Simulation summary

| crystal | system | functional | remark | initial-state O 1s binding energy relative to the average for oxygen in the defect-free film [eV] | O 1s BE shift (initial state only, same atom, defective minus pristine) [eV] |
|---|---|---|---|---|---|
| amorphous indium zinc oxide with an atomic In:Zn ratio of 1:5 | O atom (bonded to 2 In and 2 Zn; 2.86 Å from the defect) at an O vacancy holding one H (charge +1; as H on metal; the missing O was bonded to 2 In and 2 Zn; nearest metals Zn at 1.9 Å, In at 2.2 Å, In at 2.4 Å, Zn at 2.7 Å and Zn at 3.6 Å) | r²SCAN | not checked against measurements; a learned potential made the glass; without the cell's charged background, about 0.2 eV higher per unit of positive charge; with the core hole its sign may differ | 0.66 | 0.00 |
| Ga2O3 in the amorphous state | O atom (bonded to 3 Ga; 2.59 Å from the defect) at an O vacancy holding one H (charge +1; as H on metal; the missing O was bonded to 3 Ga; nearest metals Ga at 1.8 Å, Ga at 2.2 Å, Ga at 2.3 Å, Ga at 3.1 Å and Ga at 3.6 Å) | r²SCAN | not checked against measurements; a learned potential made the glass; without the cell's charged background, about 0.2 eV higher per unit of positive charge; with the core hole its sign may differ | -0.12 | 0.11 |
| amorphous In-Ga-Zn-O (In:Ga:Zn = 3:2:1) | O atom (bonded to 1 In, 1 Ga and 1 Zn; 3.00 Å from the defect) at interstitial H (charge -1; as H on metal; nearest metals Ga at 1.6 Å, Zn at 1.8 Å, Ga at 2.9 Å, Ga at 3.2 Å and In at 3.4 Å) | r²SCAN | not checked against measurements; a learned potential made the glass; usually not the lowest form at this charge; without the cell's charged background, about 0.2 eV higher per unit of positive charge; with the core hole its sign may differ | -0.03 | -0.04 |
| amorphous In-Ga-Zn-O (In:Ga:Zn = 3:1:1) | O atom (bonded to 1 In and 2 Ga; 3.55 Å from the defect) at an O vacancy (charge +2; the missing O was bonded to 1 In and 2 Ga; nearest metals Ga at 2.1 Å, Ga at 2.2 Å, In at 2.8 Å, In at 3.4 Å and In at 3.5 Å) | r²SCAN | not checked against measurements; a learned potential made the glass; without the cell's charged background, about 0.2 eV higher per unit of positive charge; with the core hole its sign may differ | 0.38 | 0.12 |
| amorphous indium zinc oxide with an atomic In:Zn ratio of 2:1 | O atom (bonded to 3 In and 1 Zn; 2.67 Å from the defect) at an O vacancy holding two H (charge +2; as one H on metal and a hydroxyl; the missing O was bonded to 4 In; nearest metals In at 1.9 Å, In at 2.0 Å, In at 2.4 Å, In at 2.6 Å and In at 3.3 Å) | r²SCAN | not checked against measurements; a learned potential made the glass; includes a lasting rearrangement of the glass; without the cell's charged background, about 0.2 eV higher per unit of positive charge; with the core hole its sign may differ | -0.07 | 0.08 |
| amorphous In-Ga-Zn oxide (In:Ga:Zn = 1:3:6) | O atom (bonded to 1 In and 3 Zn; 2.79 Å from the defect) at an O vacancy with one H 4.0 Å away (charge -1; as H on metal; the missing O was bonded to 2 Ga and 2 Zn; the metals nearest to the vacant site are Ga at 1.3 Å, Zn at 1.8 Å, Zn at 2.0 Å, Zn at 3.1 Å and Ga at 3.6 Å) | r²SCAN | not checked against measurements; a learned potential made the glass; metals trap two of the electrons, and in HSE06 such forms are almost never as stable as charge +1; includes a lasting rearrangement of the glass; without the cell's charged background, about 0.2 eV higher per unit of positive charge; with the core hole its sign may differ | -0.42 | -0.20 |
| amorphous indium zinc oxide with an atomic In:Zn ratio of 5:1 | O atom (bonded to 4 In; 2.73 Å from the defect) at interstitial H (charge -1; as H on metal; nearest metals In at 1.9 Å, In at 1.9 Å, In at 3.1 Å, In at 3.3 Å and Zn at 3.4 Å) | r²SCAN | not checked against measurements; a learned potential made the glass; usually not the lowest form at this charge; without the cell's charged background, about 0.2 eV higher per unit of positive charge; with the core hole its sign may differ | 0.09 | -0.17 |
| amorphous indium zinc oxide with an atomic In:Zn ratio of 1:3 | O atom (bonded to 4 Zn; 3.85 Å from the defect) at interstitial H (charge +1; as a hydroxyl; nearest metals Zn at 2.3 Å, In at 2.5 Å, In at 2.5 Å, In at 2.7 Å and In at 2.8 Å) | r²SCAN | not checked against measurements; a learned potential made the glass; without the cell's charged background, about 0.2 eV higher per unit of positive charge; with the core hole its sign may differ | 0.14 | -0.04 |